formula, symmetry, theory, remark, result, measured
MgIn2O4, P4_122, HSE06, -, electronic contribution to the dielectric constant 3.77; RI 1.94; linear birefringence 0.003; sub-bandgap reflectance 0.103; optical polarizability 10.0 Å³ per formula unit, -
Mg2NF, I4_1/amd, HSE06, -, electronic contribution to the dielectric constant 3.34; RI 1.83; linear birefringence 0.050; sub-bandgap reflectance 0.086; optical polarizability 4.58 Å³ per formula unit, -
SrAs2O6, P6_3/mcm, HSE06, -, electronic contribution to the dielectric constant 3.15; RI 1.78; linear birefringence 0.143; sub-bandgap reflectance 0.078; optical polarizability 11.2 Å³ per formula unit, -
CsYZnSe3, Cmcm, r2SCAN and r2SCAN+rVV10, -, electronic contribution to the dielectric constant 5.04; phonon contribution to the static permittivity 5.19; RI 2.24; linear birefringence 0.304; sub-bandgap reflectance 0.147; optical polarizability 24.3 Å³ per formula unit, -
Ba2VN3, Cmce, r2SCAN, -, electronic contribution to the dielectric constant 6.43; phonon contribution to the static permittivity 14.9; RI 2.54; linear birefringence 0.134; sub-bandgap reflectance 0.189; optical polarizability 17.0 Å³ per formula unit, -
Y3RuO7, Amm2, HSE06, -, electronic contribution to the dielectric constant 5.04; RI 2.24; linear birefringence 0.052; sub-bandgap reflectance 0.147; optical polarizability 19.2 Å³ per formula unit, -
Nd3CuSnS7, P63, HSE06, -, electronic contribution to the dielectric constant 6.59; RI 2.57; linear birefringence 0.043; sub-bandgap reflectance 0.193; optical polarizability 42.6 Å³ per formula unit, -
RbZn4(BO3)3, P2/c, HSE06, -, electronic contribution to the dielectric constant 2.67; RI 1.63; linear birefringence 0.077; sub-bandgap reflectance 0.058; optical polarizability 18.6 Å³ per formula unit, -
C4H4MnN8O2, P2_1/c, r2SCAN+rVV10 and HSE06, -, electronic contribution to the dielectric constant 3.63; phonon contribution to the static permittivity 2.26; RI 1.91; linear birefringence 0.555; sub-bandgap reflectance 0.097; optical polarizability 22.1 Å³ per formula unit, -
BaCa6O(AsO4)4, R-3m, r2SCAN, has imaginary modes, electronic contribution to the dielectric constant 3.11; RI 1.76; linear birefringence 0.006; sub-bandgap reflectance 0.076; optical polarizability 38.8 Å³ per formula unit; maximum polar LO phonon wavenumber 920 cm⁻¹, -
CaZnOS, Cmc2_1, HSE06, -, electronic contribution to the dielectric constant 4.10; RI 2.03; linear birefringence 0.131; sub-bandgap reflectance 0.115; optical polarizability 8.54 Å³ per formula unit, -
AlVAsO6, P4_2nm, HSE06, -, electronic contribution to the dielectric constant 4.82; RI 2.20; linear birefringence 0.146; sub-bandgap reflectance 0.140; optical polarizability 11.1 Å³ per formula unit, -
ZnAl2S4, I-42m, r2SCAN, -, electronic contribution to the dielectric constant 4.75; phonon contribution to the static permittivity 2.72; RI 2.18; linear birefringence 0.013; sub-bandgap reflectance 0.138; optical polarizability 19.2 Å³ per formula unit, -
Sr3Fe3N5, P-1, HSE06, -, electronic contribution to the dielectric constant 7.12; RI 2.67; linear birefringence 0.195; sub-bandgap reflectance 0.207; optical polarizability 26.1 Å³ per formula unit, -
SbPO4, P21/m, r2SCAN and r2SCAN+rVV10, -, electronic contribution to the dielectric constant 3.50; phonon contribution to the static permittivity 12.8; RI 1.87; linear birefringence 0.165; sub-bandgap reflectance 0.092; optical polarizability 8.77 Å³ per formula unit, -
NaSiBO4, P63, r2SCAN, -, electronic contribution to the dielectric constant 2.53; phonon contribution to the static permittivity 3.90; RI 1.59; linear birefringence 0.006; sub-bandgap reflectance 0.052; optical polarizability 5.78 Å³ per formula unit, NaSiBO4 (isometric): refractive index 1.572 (at 589 nm)
MnRh2O4, Fd-3m, r2SCAN+U and HSE06, -, electronic contribution to the dielectric constant 5.76; phonon contribution to the static permittivity 3.76; RI 2.40; linear birefringence 0.000; sub-bandgap reflectance 0.170; optical polarizability 11.8 Å³ per formula unit, -
tetragonal Al2S3, -, HSE06, -, electronic contribution to the dielectric constant 5.44; RI 2.33; linear birefringence 0.003; sub-bandgap reflectance 0.160; optical polarizability 13.3 Å³ per formula unit, -
Cu2ZrSeS2, C2/m, HSE06, -, electronic contribution to the dielectric constant 7.81; RI 2.80; linear birefringence 0.371; sub-bandgap reflectance 0.224; optical polarizability 20.1 Å³ per formula unit, -
NaAlP2S6, Fdd2, r2SCAN, -, electronic contribution to the dielectric constant 4.25; phonon contribution to the static permittivity 2.73; RI 2.06; linear birefringence 0.309; sub-bandgap reflectance 0.120; optical polarizability 29.2 Å³ per formula unit, -
Mg2In2Se4S, P-3m1, HSE06, -, electronic contribution to the dielectric constant 5.92; RI 2.43; linear birefringence 0.044; sub-bandgap reflectance 0.174; optical polarizability 33.1 Å³ per formula unit, -
InNbO3, R-3, HSE06, -, electronic contribution to the dielectric constant 5.27; RI 2.30; linear birefringence 0.151; sub-bandgap reflectance 0.155; optical polarizability 12.4 Å³ per formula unit, -
Cs3PdH5, P4/mbm, r2SCAN, -, electronic contribution to the dielectric constant 3.20; phonon contribution to the static permittivity 6.77; RI 1.79; linear birefringence 0.047; sub-bandgap reflectance 0.080; optical polarizability 21.1 Å³ per formula unit, -
CaZn7O8, P3m1, HSE06, -, electronic contribution to the dielectric constant 3.67; RI 1.92; linear birefringence 0.006; sub-bandgap reflectance 0.099; optical polarizability 22.3 Å³ per formula unit, -